Computed values

According to GW (G0W0 from r2SCAN), C$_{5}$Ca$_{3}$K$_{4}$O$_{15}$ (P$\bar{6}$2m) has a computed band gap of 8.16 eV.
At the HSE06 hybrid DFT level, B$_{3}$Ca$_{3}$O$_{9}$Y (Amm2) shows a computed band gap of 6.06 eV.